compound & space group & method & average DOS within approximately ±0.4 eV of the Fermi level [states/eV per atom] & enthalpy of mixing ΔH$_{mix}$ from the P4/nmm end members SrTaIr and BaTaIr [meV atom⁻¹] \\
\hline
intermetallic BaSr$_{3}$Ta$_{4}$Ir$_{4}$ & I4mm, No. 107 & r2SCAN & 0.752 & 4.085 \\